Calculated properties

According to r2SCAN, one fluorine atom introduced into the amorphous Ta₅₀Si₂₀N₃₀ structure (results from individual cells averaged) (remark: not checked against measurements; a learned potential made the glass) has a ZPE contribution to the permeation activation energy, referenced to F₂ molecules in the gas phase of 0.01 eV.

At the PBEsol level, one oxygen atom introduced into the amorphous VN structure (begun with parallel moments, mean over cells) (remark: not checked against measurements; leaves out a cell with no converged saddle; a learned potential made the glass) shows a zero-point correction to the activation energy of permeation (from triplet O2 gas) of 0.02 eV.